Simulation summary

When Ca on Al's site next to a vacancy of N in wurtzite AlN (P63mc) (charge -1, spin 1/2, about C1 symmetry, nucleus: Ca with 4 N at 2.20 to 2.95 Å, part of the defect, 2.94 Å from the atom with the most spin) is calculated with r2SCAN on HSE06 geometries, the quadrupole coupling eQVzz/h of ⁴³Ca is 1.47 MHz and the net spin on the atom (in its Voronoi cell) is 0.140 electrons. When Ca on Ga's site next to P on N's site in wurtzite GaN (P63mc) (charge 0, spin 1/2, about C3v symmetry, nucleus: Ca with 4 N at 2.18 to 2.58 Å and 1 P at 2.61 Å, part of the defect, 2.61 Å from the atom with the most spin) is calculated with r2SCAN on HSE06 geometries, the quadrupole coupling eQVzz/h of ⁴³Ca is -6.87 MHz and the net spin on the atom (in its Voronoi cell) is 0.082 electrons.